DFT results

Task: estimate the PBEsol result for YAuSi [P-6m2] (remark: doubtful: it relaxed to a cell whose proportions differ from the given one's by over 8%).
Answer: E$_{form}$ -0.90 eV per atom

Task: estimate the HSE06 result for a Ti dopant on a Zr site (Ti$_\text{Zr}$) (next to 3 C and 3 N) in Hf$_{5}$Zr$_{2}$C$_{3}$N$_{4}$ [Cm] (1 of 6 replaced).
Answer: density of states within about 0.4 eV of the Fermi energy 0.204 states/eV per atom

Q: What does LDA give for Ti$_{5}$Se$_{4}$(001) [I4/m] (3.4 Å slab)?
A: The ionization potential (IP) is 3.91 eV.

Task: estimate the r²SCAN result for a neutral vacant Mg site (Va$_\text{Mg}$) in MgPd$_{2}$Cu [P4/mmm] (32-atom supercell).
Answer: density of states within about 0.4 eV of the Fermi energy 0.263 states/eV per atom

Task: estimate the DD-r2SCANH result for Bi substituting for Te (site 2 of 3) in K2Sb2SeTe3 [P1] (1 in 12).
Answer: theoretical largest energy gap near the Fermi level 1.282 eV, theoretical highest occupied to lowest unoccupied eigenvalue gap 1.282 eV, total spin magnetic moment of the cell 1 μB and largest local magnetic moment (spin contribution) 0.397 μB

Task: estimate the r2SCAN+SOC result for a Sn dopant on an As site (Sn$_\text{As}$) in La$_{2}$Pd$_{2}$PAsO$_{2}$ [P4mm] (1 of 4 replaced) (remark: doubtful: it includes the strain energy of another functional's geometry).
Answer: energy of substitution 0.33 eV

Task: estimate the rVV10 result for a Rh dopant on a Ta site (Rh$_\text{Ta}$) (site 1 of 2) in 4Hb-TaS$_{2}$ (1 of 12 replaced).
Answer: density of states within about 0.4 eV of the Fermi energy 0.513 states/eV per atom

Q: What does r²SCAN give for K$_{4}$H$_{3}$F(100) [I4/mmm] (11.0 Å slab)?
A: The CBM depth below vacuum is 0.38 eV.

Task: estimate the PBEsol result for a substitutional Co impurity at the Cu site (CoCu) in stannite-type Cu2ZnGeS4 (substituted fraction x = 1/10).
Answer: total spin magnetic moment of the cell 2.074 μB and largest local magnetic moment (spin contribution) 1.547 μB

Q: What does HSEsol give for K$_{2}$Cu$_{4}$Nb$_{2}$TeSe$_{7}$ [Cm] (far configuration) (remark: doubtful: it includes the strain energy of another functional's geometry)?
A: The defect–defect interaction energy (negative if attractive) is 0.003 eV.

Q: What does HSE06 give for Mg3La3Cu3As5P [P31m]?
A: The E$_{form}$ is -1.05 eV per atom.

Task: estimate the HSE06 result for Sc$_{4}$Rh$_{8}$Zn$_{2}$InGe [C2/m].
Answer: E$_{form}$ -1.09 eV per atom